Simulation summary

amorphous SiO2 with 4.1 OH per nm², C atom (in a molecule with no bond to the surface; bonded to 2 H, C and Ru; one of 2 alike) of intact adsorbed (2,4-dimethylpentadienyl)(ethylcyclopentadienyl)ruthenium, coverage 0.69 per nm² by r2SCAN ΔSCF on r2SCAN+rVV10 geometries (remark: not checked against measurements; one small patch, and a learned potential made the glass; the surface is metastable, as it has a lower form) -> core-level C 1s binding-energy shift (relative to C bonded to 2 H, C and Ru in gaseous Ru(EtCp)(dmpd)) 0.20 eV, initial-state part of the C 1s shift (relative to C bonded to 2 H, C and Ru in gaseous Ru(EtCp)(dmpd)) 0.79 eV, final-state (screening) part of the C 1s shift (relative to C bonded to 2 H, C and Ru in gaseous Ru(EtCp)(dmpd)) -0.59 eV